polar orthorhombic zirconium dioxide, +2.25% strain along the [001] axis, no transverse cell relaxation
functional: MACE-MPA-0 (machine-learned potential)
strain energy per atom: 6.884 meV per atom
tension-positive uniaxial stress: 8.188 GPa